Q: What does HSE06-D3(BJ)//r2SCAN+rVV10 give for the reaction H2(g) + CH3* → H* + CH4(g) (exchange with a surface group; the molecule's H atom bonds to the surface group's C atom, and the rest of the molecule stays on the surface) at a surface In atom on otherwise clean InN(11-20) (a neighbouring N bears H, 1.40 nm² cell) (remark: not checked against measurements)?
A: The activation barrier (from the adsorbed state) is 1.27 eV, the transition-state energy (relative to the separated reactants) is 1.11 eV, the reverse barrier (from the adsorbed products) is 1.38 eV and the overall barrier (largest rise from any state to a later one, desorption included) is 1.27 eV.

Task: estimate the HSE06-D3(BJ)//r2SCAN+rVV10 result for the reaction Sb(CH3)3(g) → Sb(CH3)2* + CH3* (dissociative adsorption; Sb(CH3)2 goes to the P atom and CH3 to the In atom) at two top atoms that face each other across a trough (bare In and bare P) on clean (110) InP (simulation cell of area 1.47 nm²) (remark: r2SCAN+rVV10 missed its lab check on barriers).
Answer: activation barrier (from the adsorbed state) 1.19 eV, transition-state energy (relative to the separated reactants) -0.17 eV and reverse barrier 0.74 eV

Q: What does rev-vdW-DF2//r2SCAN+rVV10 give for the reaction O-Co(C5H5)* + H2O → O-Co(OH)* + CpH (co-reactant's ligand exchange; following O-H* + CoCp2 → O-Co(C5H5)* + CpH; the grafted Co is bonded to one O and two OH of the surface) on hydroxylated α-Al2O3(0001), with 15.3 bridging OH per nm² (1.37 nm² cell) (remark: r2SCAN+rVV10 missed its lab check on barriers; a higher saddle may lie on the way; the reference surface isn't in its lowest form; the reference surface relaxed to a lower form; the surface rearranged as it relaxed)?
A: The activation barrier (from the adsorbed state) is 1.20 eV, the transition-state energy (relative to the separated reactants) is 0.56 eV, the reverse barrier (from the adsorbed products) is 0.33 eV and the overall barrier (largest rise from any state to a later one, desorption included) is 1.44 eV.

Q: What does r2SCAN+rVV10 give for the reaction O-H* + Ta(NMe2)5 → O-Ta(NMe2)4* + HNMe2 (first ligand exchange) on hydroxylated monoclinic HfO2(001) with 7.6 bridging OH/nm² (surface supercell of 1.06 nm²) (remark: this method missed its lab check on barriers; crowded by its periodic images)?
A: The activation barrier (from the adsorbed state) is 0.11 eV, the transition-state energy (relative to the separated reactants) is -1.10 eV and the reverse barrier (from the adsorbed products) is 0.16 eV.

Task: estimate the rev-vdW-DF2//r2SCAN+rVV10 result for the reaction SiH4(g) → SiH3* + H* (dissociative adsorption) at the two atoms of one dimer (bare As and bare As) on clean InAs(001) β2(2×4) (outermost-layer dimer, 2.96 nm² slab cell) (remark: r2SCAN+rVV10 missed its lab check on barriers).
Answer: activation barrier (from the adsorbed state) 1.62 eV, transition-state energy (relative to the separated reactants) 1.36 eV, reverse barrier 1.24 eV and overall barrier (largest rise from any state to a later one) 1.62 eV

Task: estimate the rev-vdW-DF2//r2SCAN+rVV10 result for the reaction O-Mn(iPr-amd)* + NH3 → O-Mn(NH2)* + HiPr-amd (co-reactant's ligand exchange; following O-H* + Mn(iPr-amd)2 → O-Mn(iPr-amd)* + HiPr-amd; the grafted Mn is bonded to one O and one OH of the surface; iPr-amd = N,N'-diisopropylacetamidinato) on alpha-cristobalite SiO2 (101) surface, single silanol coverage 4.9 /nm² (surface supercell of 1.63 nm²) (remark: r2SCAN+rVV10 missed its lab check on barriers; a barrierless path may exist).
Answer: activation barrier (from the adsorbed state) 0.86 eV, transition-state energy (relative to the separated reactants) 0.03 eV and reverse barrier (from the adsorbed products) 0.05 eV

Q: What does HSE06-D3(BJ)//r2SCAN+rVV10 give for the reaction N-H* + TiCp(NMe2)3 → N-Ti(C5H5)(NMe2)2* + HNMe2 (first ligand exchange) on β-Si3N4(0001) with respective NH2 and NH surface densities of 6.0 and 6.0 nm⁻² (simulation cell of area 1.50 nm²) (remark: r2SCAN+rVV10 missed its lab check on barriers)?
A: The activation barrier (from the adsorbed state) is 1.56 eV, the transition-state energy (relative to the separated reactants) is 0.69 eV and the reverse barrier (from the adsorbed products) is 0.07 eV.

Task: estimate the RPBE//r2SCAN+rVV10 result for the reaction BCl3 → BCl2* + Cl* (dissociative adsorption) on bare Ge(100), with buckled dimers (p(2×2)) (1.28 nm² cell) (remark: r2SCAN+rVV10 missed its lab check on barriers; a barrierless path may exist).
Answer: activation barrier (from the adsorbed state) -0.02 eV, transition-state energy (relative to the separated reactants) -0.06 eV and reverse barrier 0.39 eV

Task: estimate the HSE06-D3(BJ)//r2SCAN+rVV10 result for the etch step (*NH)2(*O)SiF + HF(g) + H2O(g) → (*NH)(*O)SiF2 + *NH2 + H2O(g) (HF breaking the Si-N back bond, with H2O as the proton's relay) on a-Si2N2O with coverages of 1.7 nm⁻² for NH2, 3.4 nm⁻² for OH and 3.4 nm⁻² for NH (Si site with initial bond lengths Si–F 1.59 Å, Si–O 1.64 Å, Si–N 1.69 and 1.71 Å, 1.71 Å bond cleaved, 1.18 nm² cell) (remark: r2SCAN+rVV10 missed its lab check on barriers; a higher saddle may lie on the way; a proton is already shared or passed in the adsorbed state; its edge-sharing tetrahedra may be unusually reactive; one patch of a glass that a learned potential made; one site of one small amorphous model; the surface is metastable, as it has a lower form).
Answer: activation barrier (from the adsorbed state) 1.27 eV

Task: estimate the r2SCAN+rVV10 result for the etch step H(g) → H (on its neighbour Si), with the surface's Si-Si parted (the first reaction of H• near the Si-Si back bond of (*GeCl)(*Si)2SiCl) on Si0.5Ge0.5(100)-(2×1), with one Cl on each dimer atom (near the site: one Si atom starts bonded to Si at 2.36, Si at 2.36, Si at 2.39, Ge at 2.41 Å, 1.22 nm² cell) (remark: this method missed its lab check on barriers; another bond may react more easily; one random arrangement of the alloy; semilocal DFT tends to lower or remove radicals' barriers; the saddle may be that of another motion).
Answer: activation barrier (from the adsorbed state) 0.01 eV, transition-state energy (relative to the separated reactants) -0.06 eV, reverse barrier 0.98 eV and overall barrier (largest rise from any state to a later one) 0.01 eV

Task: estimate the r2SCAN+rVV10 result for the reaction O-GaEt2* + H2O2 → O-GaEt(OEt)* + H2O (oxidant's insertion; following O-H* + GaEt3 → O-GaEt2* + C2H6; the grafted Ga is bonded to one O and one OH of the surface) on hydroxyl-terminated β-Ga2O3(010), 5.8 terminal OH and 5.8 bridging OH per nm² (surface supercell of 1.37 nm²) (remark: not checked against measurements; a higher saddle may lie on the way; a lower path may exist; a structure isn't fully relaxed; the barrier may be largely the molecule's release from another site).
Answer: activation barrier (from the adsorbed state) 1.22 eV, transition-state energy (relative to the separated reactants) 0.01 eV and reverse barrier (from the adsorbed products) 4.99 eV

Q: What does rev-vdW-DF2//r2SCAN+rVV10 give for the ligand transfer F* + SiHCl(CH3)2 → Cl* + SiHF(CH3)2, which hands Cl to a top Ga atom (originally bonded to 6 F) on sixfold-coordinated site on GaF3(01-12) (cell area 2.01 nm²) (remark: r2SCAN+rVV10 missed its lab check on barriers; a lower path may exist)?
A: The activation barrier (from the adsorbed state) is 0.87 eV, the transition-state energy (relative to the separated reactants) is -0.16 eV and the reverse barrier (from the adsorbed products) is 1.52 eV.

Q: What does HSE06-D3(BJ)//r2SCAN+rVV10 give for the etch step *OH + *OH → *O + H2O(g) (H2O forming from OH and a neighbouring OH; once the site has reacted with 2 HCl) on bare rutile-phase TiO2(110) slab (cell area 1.15 nm²) (remark: not checked against measurements; sensitive to the slab's thickness; the initial surface may have a lower form)?
A: The activation barrier is 1.54 eV and the reverse barrier (from the adsorbed products) is 0.97 eV.

Task: estimate the r2SCAN+rVV10 result for the etch step HCl(g) → Cl (on 3 Ti) + H (on 3 Ti) (HCl breaking its H-Cl bond) on TiN(111)-Ti termination, bare (cell area 0.93 nm²) (remark: not checked against measurements; no saddle was found; r2SCAN+rVV10's magnetism here may be an artefact).
Answer: activation barrier (from the start of the path) 0.00 eV

Task: estimate the rev-vdW-DF2//r2SCAN+rVV10 result for the etch step COF2(g) → COF (on 1 La and 1 O) + F (on 3 La), with the surface's La-O formed (COF2 breaking its C-F bond) on bare hexagonal La2O3(0001) (1.20 nm² cell) (remark: not checked against measurements; the path starts from an adduct; the saddle covers only a later part of the step).
Answer: activation barrier (from the adsorbed state) 0.03 eV and transition-state energy (relative to the separated reactants) -1.72 eV

Task: estimate the HSE06-D3(BJ)//r2SCAN+rVV10 result for the ligand transfer F* + HCl → Cl* + HF, which hands Cl to a top Sc atom (originally bonded to 6 F) on sixfold-coordinated site on ScF3(100) (cell area 1.62 nm²) (remark: r2SCAN+rVV10 missed its lab check on barriers; a barrierless path may exist; a higher saddle may lie on the way; a lower path may exist).
Answer: activation barrier (from the adsorbed state) 0.03 eV, transition-state energy (relative to the separated reactants) -0.20 eV and reverse barrier (from the adsorbed products) 0.88 eV